DFT results

[transition-state theory on ωB97M-V//r²SCAN+rVV10] amorphous MoO3 with 4.1 OH per nm² (a model of molybdenum's native oxide), carrying the product of O-H* + Ru(tmm)(CO)3 → O-Ru(CO)3(tmm·H)*, reaction Ru(CO)3(tmm·H)* + H2 → Ru(CO)2(tmm·H)(H2)* + CO, 1.46 nm² supercell, gas pressure 10 Pa (remark: not checked against measurements; one patch of a glass that a learned potential made; with estimated vibrations): Arrhenius activation energy for desorption of the gaseous product at 250 °C = 0.21 eV, log10 of the first-order rate constant for desorption of the gaseous product in s⁻¹ at 250 °C = 11.7
[RPBE//r²SCAN+rVV10] bare Cu(111), H2O adsorbed on a full inhibitor layer of isopropanol (bound by iPrOH → C3H7O* + ½ H2; 3.4 per nm²), 1.48 nm² cell (remark: r2SCAN+rVV10 missed its lab check on layers' densities and losses): non-dissociative adsorption energy (negative if bound) = 0.16 eV
[transition-state theory on optB88-vdW//r²SCAN+rVV10] Si0.5Ge0.5(100)-(2×1), with one Cl on each dimer atom, SiH3Cl adsorbed, 1.22 nm² cell (remark: not checked against measurements; one random arrangement of the alloy): base-10 logarithm of the rate constant for desorption of the intact molecule in s⁻¹ at 150 °C = 12.8
[r²SCAN+rVV10] disordered RuO2 layer on Ru(0001), with 3.8 OH per nm² (a model of ruthenium's native oxide), reaction O-H* + Hf(NMe2)4 → O-Hf(NMe2)3* + HNMe2 (Hf(NMe2)4 = tetrakis(dimethylamido)hafnium) at a full inhibitor layer of acetylacetone (enol) (bound by Hacac + OH* → C5H7O2* + H2O; 2.5 per nm²), 1.57 nm² cell (remark: not checked against measurements; its electronic state is in doubt; one patch of a glass that a learned potential made): saddle-point energy relative to the isolated reactants = -1.24 eV, energy barrier with respect to the adsorbed state = 0.30 eV, ΔETS = ETS(with inhibitor) − ETS(without inhibitor), best site on each surface = 2.09 eV, reaction energy to the adsorbed products, relative to the separated reactants = -1.34 eV
[RPBE//r²SCAN+rVV10] bare cubic TaN(100), distorted, reaction Hf(OiPr)4 → C12H27HfO4* + H* (by C-H scission, on the surface's metal atoms; Hf(OiPr)4 = tetraisopropoxohafnium), 1.54 nm² cell (remark: r2SCAN+rVV10 missed its lab check on barriers; a structure isn't fully relaxed; its electronic state is in doubt; the ideal slab's distortion is peculiar to this cell): energy barrier with respect to the adsorbed state = 1.37 eV, saddle-point energy relative to the isolated reactants = 0.80 eV
[transition-state theory on HSE06-D3(BJ)//r²SCAN+rVV10] amorphous HfO2 film surface with an areal OH density of 6.7/nm², reaction O-[C6H12BO2]* + HfCl4 → O-HfCl3* + [C6H12BO2]Cl at a full inhibitor layer of pinacolborane (bound by HBpin + H* → BC6H12O2* + H2; 3.3 per nm²), 1.19 nm² supercell, gas pressure 10 Pa (remark: not checked against measurements; a surface atom is drawn up, over an unknown barrier; an unconfirmed saddle; includes a rearrangement of the surface; one patch of a glass that a learned potential made; other bonds change too; the top may be a constrained point on the way into the layer; with estimated vibrations): Arrhenius activation energy Ea with the adsorbed state as initial state, T = 250 °C = 1.54 eV, log10 of the surface reaction rate constant relative to the adsorbed state, k in s⁻¹, T = 250 °C = -3.4, log10 of the backward rate constant (s⁻¹) at 250 °C = 1.3, base-10 logarithm of the reactive sticking coefficient, 250 °C = -16.0
[transition-state theory on r²SCAN+rVV10] TiN (100), bare, reaction MoO2Cl2 → MoO2Cl* + Cl* at a full inhibitor layer of butanoic acid (bound by nPrCOOH → C4H7O2* + ½ H2; 5.6 per nm²), 1.78 nm² supercell, gas pressure 10 Pa (remark: not checked against measurements; from a constrained structure, not a true saddle; its electronic state is in doubt; with estimated vibrations): base-10 logarithm of the reactive sticking coefficient, 400 °C = -24.5
[transition-state theory on optB88-vdW//r²SCAN+rVV10] amorphous Si2N2O with 1.7 NH2, 3.4 OH and 3.4 NH per nm², reaction Ru(dmbd)(CO)3 → Ru(dmbd)(CO)2* + CO (Ru(dmbd)(CO)3 = tricarbonyl(2,3-dimethylbutadiene)ruthenium), 1.18 nm² cell, gas at 10 Pa (remark: r2SCAN+rVV10 missed its lab check on sticking probabilities; its edge-sharing tetrahedra may be unusually reactive; one patch of a glass that a learned potential made; the slab has a lower form): log10 of the net rate per site in s⁻¹ at 150 °C, ignoring competing reactions = -10.1, log10 of the net rate per site in s⁻¹ at 250 °C, ignoring competing reactions = -8.5, log10 of the net rate per site in s⁻¹ at 350 °C, ignoring competing reactions = -7.3, log10 of the net rate per site in s⁻¹ at 450 °C, ignoring competing reactions = -6.5
[r²SCAN+rVV10] OH-covered wurtzite CoO(0001) (5.7 bridging OH/nm²) as a model for the native oxide on Co, tetrakis(dimethylamido)hafnium adsorbed on a full inhibitor layer of ethanol (bound by EtOH + OH* → C2H5O* + H2O; 5.7 per nm²), in-plane cell area 1.40 nm²: shortest hafnium–hydrogen distance, from the molecule to an inhibitor = 3.42 Å, elevation of the precursor's Hf above the highest non-hydrogen atom of the undisturbed layer = 3.4 Å, net Bader charge of the adsorbed molecule = 0.01 e
[r²SCAN+rVV10] a-Si3N4 slab terminated by NH2 (4.3 nm⁻²) and NH (4.3 nm⁻²), (cyclopentadienyl)tris(dimethylamido)hafnium adsorbed on a full inhibitor layer of butanoic acid (bound by nPrCOOH + NH2* → C4H7O2* + NH3; 4.3 per nm²), less one molecule per cell,, in-plane cell area 1.16 nm² (remark: one patch of a glass that a learned potential made; the slab has a lower form): min. d(H···H) between adsorbate and inhibitor = 2.08 Å, elevation of the precursor's Hf above the highest non-hydrogen atom of the undisturbed layer = 1.2 Å, net Bader charge of the adsorbed molecule = 0.02 e
[transition-state theory on optB88-vdW//r²SCAN+rVV10] adsorbate-free Ge(100) with p(2×2) dimer buckling, Si3H8 adsorbed, 1.28 nm² supercell, gas pressure 10 Pa (remark: not checked against measurements): log10 of the equilibrium fractional coverage by the intact molecule at 250 °C, ignoring reactions = -8.0
[rev-vdW-DF2//r²SCAN+rVV10] clean cobalt (0001) surface, bis(tert-butylimido)bis(dimethylamido)molybdenum adsorbed, in-plane cell area 1.47 nm² (remark: this method missed its lab check on desorption): non-dissociative adsorption energy (negative if bound) = -2.19 eV
[r²SCAN+rVV10] amorphous SiO2 film surface with an areal OH density of 4.1/nm², reaction O-H* + HfCp(NMe2)3 → O-Hf(C5H5)(NMe2)2* + HNMe2 (HfCp(NMe2)3 = (cyclopentadienyl)tris(dimethylamido)hafnium) at a full inhibitor layer of (dimethylamino)dimethyl(octyl)silane (bound by SiMe2(nOct)(NMe2) + H* → SiC10H23* + C2H7N; 2.8 per nm²), less one molecule per cell,, in-plane cell area 1.45 nm² (remark: an unconfirmed saddle; one patch of a glass that a learned potential made; the reference layer relaxed to a lower form; the slab has a lower form): transition-state H–N distance (reacting atoms) = 1.46 Å, transition-state Hf–O distance (reacting atoms) = 2.87 Å, transition-state O–H distance (reacting atoms) = 1.08 Å, transition-state Hf–N distance (reacting atoms) = 2.18 Å
[transition-state theory on r²SCAN+rVV10] NiAl (110), bare, reaction Hf(MeCp)2Me(OMe) → Hf(MeCp)2(OMe)* + Me* (Hf(MeCp)2Me(OMe) = methoxo(methyl)bis(methylcyclopentadienyl)hafnium), 0.92 nm² supercell, gas pressure 10 Pa (remark: this method missed its lab check on sticking probabilities; the product can fall back, so it assumes a further step that takes 1 s; with estimated vibrations): log10 of the net rate per site in s⁻¹ at 150 °C, ignoring competing reactions = -6.2, log10 of the net rate per site in s⁻¹ at 250 °C, ignoring competing reactions = -8.3, log10 of the net rate per site in s⁻¹ at 350 °C, ignoring competing reactions = -9.7, log10 of the net rate per site in s⁻¹ at 450 °C, ignoring competing reactions = -10.7
[r²SCAN+rVV10] hydroxylated wurtzite ZnO(0001), with 5.6 bridging OH per nm², reaction O-H* + HfCl4 → O-HfCl3* + HCl at a full inhibitor layer of (dimethylamino)trimethylsilane (bound by SiMe3(NMe2) + H* → SiC3H9* + C2H7N; 2.8 per nm²), 1.44 nm² cell (remark: not checked against measurements; a surface atom is drawn up, over an unknown barrier; from a constrained structure, not a true saddle; other bonds change too; the polar slab has an unscreened field; the top may be a constrained point on the way into the layer): saddle-point energy relative to the isolated reactants = 0.17 eV, ΔETS = ETS(with inhibitor) − ETS(without inhibitor), best site on each surface = 3.04 eV
[transition-state theory on rev-vdW-DF2//r²SCAN+rVV10] clean molybdenum (110) surface, reaction Si(OH)(OtBu)3 → Si(OtBu)3* + OH* (Si(OH)(OtBu)3 = tris(tert-butoxy)(hydroxy)silane) at a full inhibitor layer of butanethiol (bound by BuSH → C4H9S* + ½ H2; 5.9 per nm²), less one molecule per cell,, 1.54 nm² supercell, gas pressure 10 Pa (remark: not checked against measurements; a structure isn't fully relaxed; a surface atom is drawn up, over an unknown barrier; from a constrained structure, not a true saddle; with estimated vibrations): Arrhenius activation energy Ea with the adsorbed state as initial state, T = 250 °C = 7.59 eV, log10 of the surface reaction rate constant relative to the adsorbed state, k in s⁻¹, T = 250 °C = -60.9, base-10 logarithm of the reactive sticking coefficient, 250 °C = -75.1
[r²SCAN+rVV10] clean ruthenium (0001) surface, reaction Al(iBu)3 → Al(iBu)2* + iBu* (Al(iBu)3 = triisobutylaluminium) at a full inhibitor layer of aniline (bound by aniline → C6H6N* + ½ H2; 1.9 per nm²), in-plane cell area 1.57 nm² (remark: not checked against measurements): reaction energy to the adsorbed products, relative to the separated reactants = -1.18 eV
[transition-state theory on r²SCAN+rVV10] clean tungsten (110) surface, (cyclopentadienyl)tris(dimethylamido)hafnium adsorbed on a full inhibitor layer of butanethiol (bound by BuSH → C4H9S* + ½ H2; 6.1 per nm²), less one molecule per cell,, in-plane cell area 1.48 nm² (remark: not checked against measurements; the reference layer relaxed to a lower form; with estimated vibrations): base-10 logarithm of the rate constant for desorption of the intact molecule in s⁻¹ at 150 °C = 12.8
[transition-state theory on HSE06-D3(BJ)//r²SCAN+rVV10] H-passivated Si(110) with a single H bonded to every outermost Si atom, reaction Si-H* + MoO2Cl2 → Si-MoO2Cl* + HCl, 1.25 nm² supercell, gas pressure 10 Pa (remark: r2SCAN+rVV10 missed its lab check on sticking probabilities; a higher saddle may lie on the way; a spin crossing wasn't calculated; an unconfirmed saddle; from a constrained structure, not a true saddle): log10 of the surface reaction rate constant relative to the adsorbed state, k in s⁻¹, T = 250 °C = -2.6
[r²SCAN+rVV10] clean C54-TiSi2(001) surface, reaction C5H4N* + H2O → pyridine + OH* at a full inhibitor layer of pyridine (bound by pyridine → C5H4N* + H*; 3.8 per nm²), in-plane cell area 1.57 nm² (remark: this method missed its lab check on layers' densities and losses; the slab has a lower form): energy barrier with respect to the adsorbed state = 0.83 eV, saddle-point energy relative to the isolated reactants = 0.39 eV
[ωB97M-V//r²SCAN+rVV10] 4H-SiC(0001), with one H on each top Si atom, reaction Si-H* + Mo(PhEt)2 → Si-Mo(PhEt)(PhEt·H)* (Mo(PhEt)2 = bis(ethylbenzene)molybdenum), 0.98 nm² cell (remark: not checked against measurements; a structure isn't fully relaxed; on the hexagonally stacked one of this polytype's two terraces; other bonds change too): reaction energy to the adsorbed products, relative to the separated reactants = 2.28 eV
[optB88-vdW//r²SCAN+rVV10] clean rhodium (111) surface, reaction [C4H9S]* + MoO2Cl2 → Cl* + [C4H9S]MoO2Cl at a full inhibitor layer of butanethiol (bound by BuSH → C4H9S* + ½ H2; 7.0 per nm²), less one molecule per cell,, in-plane cell area 0.99 nm² (remark: not checked against measurements; from a constrained structure, not a true saddle; its electronic state is in doubt; r2SCAN+rVV10's magnetism here may be an artefact; the reference layer relaxed to a lower form; the top may be a constrained point on the way into the layer): saddle-point energy relative to the isolated reactants = 1.08 eV
[optB88-vdW//r²SCAN+rVV10] pristine amorphous Al2O3, reaction Ru(EtCp)2 → Ru(EtCp)* + EtCp* (Ru(EtCp)2 = bis(ethylcyclopentadienyl)ruthenium) at a full inhibitor layer of aniline (bound by aniline → C6H6N* + H*; 2.7 per nm²), less one molecule per cell,, in-plane cell area 1.11 nm² (remark: not checked against measurements; an unconfirmed saddle; one patch of a glass that a learned potential made): saddle-point energy relative to the isolated reactants = 2.37 eV, ΔETS = ETS(with inhibitor) − ETS(without inhibitor), best site on each surface = 2.03 eV
[transition-state theory on r²SCAN+rVV10] amorphous Ta2O5 with 4.7 OH per nm², reaction MoCl5 → MoCl4* + Cl* at a full inhibitor layer of (dimethylamino)trimethylsilane (bound by SiMe3(NMe2) + H* → SiC3H9* + C2H7N; 3.9 per nm²), less one molecule per cell,, 1.27 nm² cell, gas at 10 Pa (remark: not checked against measurements; a higher saddle may lie on the way; an unconfirmed saddle; one patch of a glass that a learned potential made; the slab has a lower form; with estimated vibrations): log10(ν / s⁻¹) of the reaction out of the adsorbed state at 400 °C = 12.4